- LaPt$_{2}$ (space group P6/mmm, hexagonal): r2SCAN magnetisation μ$_{0M}$ 0.051 T, spin polarisation P(E$_{F}$) -18 %
- CsMgCrF$_{6}$ (space group P312, trigonal): r2SCAN+U magnetisation μ$_{0M}$ 0.22 T
- La$_{2}$Co$_{2}$Ni$_{15}$ (space group R$\bar{3}$m, rhombohedral): r2SCAN magnetisation μ$_{0M}$ 0.53 T, spin polarisation P(E$_{F}$) -66 %
- NiRh4Ga3 (space group R-3m): r2SCAN magnetisation μ$_{0M}$ 0.17 T, spin polarisation P(E$_{F}$) -63 %
- Ti$_{5}$W (space group P$\bar{6}$2m, hexagonal): r2SCAN magnetisation μ$_{0M}$ 0.11 T, spin polarisation P(E$_{F}$) 11 %
- BaMnF6 (space group R-3): r2SCAN+U magnetisation μ$_{0M}$ 0.30 T
- Na$_{2}$CoCl$_{2}$F$_{2}$ (space group C2/m, monoclinic): r2SCAN+U magnetisation μ$_{0M}$ 0.29 T
- Ba$_{5}$Si$_{2}$Te (space group I4/mcm, tetragonal): r2SCAN magnetisation μ$_{0M}$ 0.048 T, spin polarisation P(E$_{F}$) 0.0 %
- Cs$_{3}$AmF$_{8}$ (space group I4/mmm, tetragonal): r2SCAN magnetisation μ$_{0M}$ 0.18 T
- NbPo$_{2}$ (space group R3m, rhombohedral): r2SCAN+rVV10 magnetisation μ$_{0M}$ 0.12 T, spin polarisation P(E$_{F}$) -31 %
- Nb2V4Mo3 (space group C2/m): r2SCAN magnetisation μ$_{0M}$ 0.14 T, spin polarisation P(E$_{F}$) -31 %
- RbK4Pu3O12 (space group Im-3m, #229): r2SCAN magnetisation μ$_{0M}$ 0.10 T